Simulation summary

Cs2Tl3IBr4 [Cm] was studied in HSE06, where its energy of mixing from Cs2Tl3I5 and Cs2Tl3Br5 in the C2/m structure equals 4.994 meV/atom.